Calculations on IrTe$_2$Zr$_6$ (P31m, trigonal) with r²SCAN+SOC yield a DOS near E$_F$ (about ±0.4 eV) of 0.631 states/eV per atom.

With DFT (r2SCAN), we obtain for a neutral indium vacancy (V$_{In}$) (site 2 of 3) in As$_2$Ga$_3$In$_3$N$_4$ (P3m1, trigonal) (cell size N$_{atoms}$ = 36) a DOS near E$_F$ (about ±0.4 eV) of 0.111 states/eV per atom.

Calculations on In$_7$P$_8$Y (Fmmm, orthorhombic) (short dopant–dopant distance) with hybrid DFT (HSE06) yield a DOS near E$_F$ (about ±0.4 eV) of 0.346 states/eV per atom.

With hybrid DFT (HSE06), we obtain for gallium at the zinc position (Ga$_{Zn}$) in IrNbZn (P-62m, hexagonal) (1 of 9 replaced) a DOS near E$_F$ (about ±0.4 eV) of 0.517 states/eV per atom.

With optB88-vdW, we obtain for Hg substituting for Ga in Ca4Ag2InGa (R-3m) (1 in 4) a DOS near E$_F$ (about ±0.4 eV) of 0.644 states/eV per atom.

With HISS, we obtain for HfNiSi$_2$Ti (Pmc2$_1$, orthorhombic) a DOS near E$_F$ (about ±0.4 eV) of 0.298 states/eV per atom and a formation energy referenced to the P4/mbm phases of Ti$_2$NiSi$_2$ and Hf$_2$NiSi$_2$ of 8.508 meV atom⁻¹.

With DFT (r2SCAN), we obtain for neutral interstitial zinc (Zn$_{i}$) in AgAu$_6$Sr$_2$Zn (C2/m, monoclinic) (cell size N$_{atoms}$ = 30) a DOS near E$_F$ (about ±0.4 eV) of 0.326 states/eV per atom.

With optB88-vdW, we obtain for Al$_7$AuSr$_2$ (P4mm, tetragonal) a DOS near E$_F$ (about ±0.4 eV) of 0.301 states/eV per atom.

With EV93, we obtain for NbO$_4$V (I-4m2, tetragonal) a DOS near E$_F$ (about ±0.4 eV) of 0.502 states/eV per atom, an electron spin polarization in an energy window around E$_F$ of 91.05 % and a largest atomic spin magnetic moment of 1.780 μB.

With DFT (r2SCAN), we obtain for antimony at the tellurium position (Sb$_{Te}$) in AgBiTe$_2$ (silver bismuth telluride) (R-3m, rhombohedral) (1 of 14 replaced) a DOS near E$_F$ (about ±0.4 eV) of 0.281 states/eV per atom.

Calculations on AlCa$_6$FeO$_2$ (Fm-3m, cubic) with DFT (LDA) yield a DOS near E$_F$ (about ±0.4 eV) of 0.987 states/eV per atom, an electron spin polarization in an energy window around E$_F$ of -46.23 % and a largest atomic spin magnetic moment of 2.647 μB.

With r²SCAN+rVV10, we obtain for YCu6Ge2 (P4/mmm) a DOS near E$_F$ (about ±0.4 eV) of 0.308 states/eV per atom.

With DFT (PBEsol), we obtain for CoRu$_5$ (P-3m1, trigonal) a DOS near E$_F$ (about ±0.4 eV) of 0.930 states/eV per atom, an electron spin polarization in an energy window around E$_F$ of -4.09 % and a largest atomic spin magnetic moment of 1.132 μB.

With rev-vdW-DF2, we obtain for arsenic at the ruthenium position (As$_{Ru}$) in B2 ruthenium aluminide (Pm-3m, cubic) (1 of 16 replaced) a DOS near E$_F$ (about ±0.4 eV) of 0.625 states/eV per atom.

With DFT (PBEsol), we obtain for Ba$_2$Ga$_3$Ge (P6/mmm, hexagonal) a DOS near E$_F$ (about ±0.4 eV) of 0.509 states/eV per atom, an arithmetic mean of the Voigt and Reuss shear moduli of 34.84 GPa, a Young's modulus (Voigt–Reuss–Hill average) of 82.65 GPa, a single-crystal elastic constant C11 of 100.3 GPa, a single-crystal elastic constant C12 of 22.62 GPa and a single-crystal elastic constant C13 of 19.35 GPa.

With r²SCAN+rVV10, we obtain for Co substituting for Cu (5-fold site) in CaCu2As2 (Cmme) (1 in 12) a DOS near E$_F$ (about ±0.4 eV) of 0.313 states/eV per atom.